First-principles data

When a neutral Zn antisite on the Sc site (4-fold site) in Sc2ZnO4 (R3m) (28-site supercell) is calculated with r²SCAN+D3(BJ), the net spin moment of the cell is 1 μB and the largest spin moment on one atom is 0.120 μB.
When a sheet of Zr4S7Se (Cm) (3 layers) is calculated with rVV10, the mean electron mass is 0.52 m_e.